Crystal & Case & Functional & Remark & Lowest principal static permittivity & Middle principal static permittivity & Highest principal static permittivity \\
\hline
perovskite compound LaScO3 & monodomain (001) epilayer at 0 K, 0% equibiaxial strain, Pnma, pseudocubic a ≤ b, fixed-strain boundary conditions & LDA & not checked against measurements & 28.0 & 30.6 & 31.2 \\
perovskite compound SrHfO3 & monodomain (110) epilayer at 0 K, +2% equibiaxial strain, Pnma, pseudocubic a ≤ b, fixed-strain boundary conditions & LDA & not checked against measurements & 27.4 & 29.5 & 40.3 \\
Ruddlesden-Popper Sr5Ti4O13 & (001) film at 0% biaxial strain, space group Ccc2, the ideal Ruddlesden-Popper cell's axes a ≤ b, single domain at 0 K and fixed strain & PBEsol & the same calculation in r2SCAN+rVV10 missed its lab check; functionals disagree on whether it's polar; the cell is polar, so this may be a frozen ferroelectric's response & 51.3 & 880 & 2920 \\
perovskite compound BaTiO3 & (111) film at +2% biaxial strain, space group Cm, pseudocubic axes a ≤ b ≤ c, single domain at 0 K and fixed strain & PBEsol & the same calculation in r2SCAN+rVV10 missed its lab check; the cell is polar, so this may be a frozen ferroelectric's response & 23.9 & 41.4 & 47.2 \\
rutile TiO2 with 1 Ti replaced by B and 1 by Ta in a supercell of 8 formula units & stress-free P1 phase, most stable arrangement tested, ideal rutile frame with a ≤ b, single-domain state at fixed strain and 0 K & r2SCAN+rVV10 with PBEsol's Born charges and ε∞ & this method missed its lab check; the cell is polar, so this may be a frozen ferroelectric's response; undoped rutile TiO2 comes out much too soft & 62.2 & 67.8 & 156 \\
perovskite compound CaTiO3 & (001) film clamped to the lattice of LaNiO3, space group P21/m, pseudocubic axes a ≤ b, single domain at 0 K and fixed strain & r2SCAN+rVV10 with PBEsol's Born charges and ε∞ & this method missed its lab check; a very soft mode makes the permittivity uncertain normal to the film; functionals disagree over twofold along one direction; r2SCAN+rVV10 overestimates undoped CaTiO3's permittivity & 330 & 349 & 580 \\
perovskite CaTiO3 with 2 Ta substituting for Ti and 1 Ca vacancy per 8 formula units & most favorable arrangement found, cell and ions relaxed, space group P1, pseudo-cubic axes with a ≤ b ≤ c, monodomain fixed-strain response at 0 K & LDA & the same calculation in r2SCAN+rVV10 missed its lab check; the cell is polar, so this may be a frozen ferroelectric's response; r2SCAN+rVV10 overestimates undoped CaTiO3's permittivity & 53.2 & 91.0 & 99.5 \\
rutile TiO2 & (101) film clamped to the lattice of WO2, space group P1, the ideal rutile cell's axes, single domain at 0 K and fixed strain & LDA & the same calculation in r2SCAN+rVV10 missed its lab check; undoped rutile TiO2 comes out much too soft & 66.0 & 92.9 & 192 \\
perovskite compound LaAlO3 & single-domain (111) film, -2% epitaxial strain, C2/m phase, pseudocubic setting a ≤ b ≤ c, T = 0 K, fixed strain & PBEsol & not checked against measurements & 22.0 & 23.9 & 25.2 \\
rutile cell of 16 TiO2 formula units with substitution of 1 Sr for Ti and 2 F for O & stress-free P1 phase, most stable arrangement tested, ideal rutile frame with a ≤ b, single-domain state at fixed strain and 0 K & PBEsol & the same calculation in r2SCAN+rVV10 missed its lab check; the rutile cell can't hold a distortion that may lower it; the cell is polar, so this may be a frozen ferroelectric's response; undoped rutile TiO2 comes out much too soft & 56.9 & 155 & 275 \\
TiO2 in the rutile structure with Hf occupying 1 of the Ti sites in 8 formula units & epitaxial (110) film fully strained on a RuO2 substrate, monoclinic Cm, parent rutile axes a ≤ b, monodomain, 0 K, strain held fixed & r2SCAN+rVV10 with PBEsol's Born charges and ε∞ & this method missed its lab check; functionals disagree on how polar it is; for one orientation of the dopants; the cell is polar, so this may be a frozen ferroelectric's response; its symmetry isn't settled; undoped rutile TiO2 comes out much too soft & 237 & 413 & 1710 \\
anatase TiO2:Ce (2 Ce_Ti per 8 f.u.) & single quasirandom cell, relaxed to σ = 0, SG P-1, ideal anatase axes a ≤ b, one domain, 0 K, constant strain & LDA & the same calculation in r2SCAN+rVV10 missed its lab check; the anatase cell is partly reconstructed & 27.4 & 30.0 & 64.2 \\